At the r2SCAN molecular dynamics level, the recoil ejection of Pt from the surface of bare Pt(100) slab (outermost Pt atom (8 Pt–Pt bonds to the surface) given a recoil energy of 7.418 eV along the outward normal, 1.23 nm² cell, 0 K, single trajectory) shows an elevation of Pt relative to its starting height at an elapsed time of 21.64 fs of 0.58 Å, an elevation of Pt relative to its starting height at an elapsed time of 39.55 fs of 1.02 Å, an elevation of Pt relative to its starting height at an elapsed time of 63.12 fs of 1.56 Å, an elevation of Pt relative to its starting height at an elapsed time of 85.58 fs of 2.00 Å, an elevation of Pt relative to its starting height at an elapsed time of 118.26 fs of 2.53 Å and an elevation of Pt relative to its starting height at an elapsed time of 160.26 fs of 3.04 Å.